Calculated properties

SnS2 (space group R-3m), -1.2% uniaxial strain along [1-100] | r2SCAN+D3(BJ) | energy relative to the unstrained cell: 1.333 meV/atom | uniaxial stress, positive in tension: -1.514 GPa
Sc2VAsO8 (space group I-4, #82) | r2SCAN | formation energy: -2.83 eV per atom
EuGe2-type BaSi2, (11-20) biaxial strain, ε = +1.5% | r2SCAN | strain normal to the (11-20) plane: -0.681 %
sodium lithium gold carbide (Na2LiAu3C6) (space group R32, #155) | LDA | calculated smallest direct gap: 1.544 eV
Cd4Sn2STe5 (space group P3m1), on the lattice of Pb4Sn2STe5 | HSE06 | calculated band gap: 0.00 eV
SrGeF6 (space group R-3m, #166) | PBEsol | hole mass (harmonic mean over directions): 2.801 m_e | shear modulus (Hill average): 22.36 GPa | Young's modulus (Hill average): 60.00 GPa | elastic constant C11: 82.71 GPa | elastic constant C12: 56.04 GPa
Ga2Al4As3Sb3 (space group P3m1, #156) | r2SCAN | shear modulus (Hill average): 37.10 GPa | Young's modulus (Hill average): 92.79 GPa | elastic constant C11: 115.5 GPa | elastic constant C12: 36.03 GPa | elastic constant C13: 31.05 GPa
C8Br8O2Te2 (space group P-1, #2) | rVV10 | bulk modulus: 15 GPa
intermetallic Co3Pd (space group P63/mmc, #194), ↑↓↑↓ spin stacking of (0001) planes | v2-sregTM | magnetic moment: 0.00 μB per atom
plutonium selenide (PuSe2) (space group P4/nmm, #129) | HSE06 | calculated band gap: 0.00 eV
C12H12N2Te2 (space group P-1, #2), +3% [001] uniaxial strain, lateral dimensions fixed | HSE06+D3(BJ) | calculated band gap: 2.15 eV
intermetallic AgPt3Cu2Al3 (space group Pmm2, #25) | HSE06 (remark: doubtful: it includes the strain energy of another functional's geometry) | formation energy: -0.06 eV per atom